First-principles data

Lu2NBi [#129] by MACE-MPA-0 (machine-learned potential) (remark: doubtful: the cell is unstable against strain in DFT) -> elastic constant C11 84.18 GPa, elastic constant C12 119.2 GPa, elastic constant C13 5.89 GPa, elastic constant C33 121.1 GPa, elastic constant C44 9.29 GPa
Ag3Sn [P63/mmc] by r2SCAN-L -> calculated band gap 0.00 eV; vs expt.: Ag3Sn (Pmmn): band gap = 0 eV (a metal, no gap)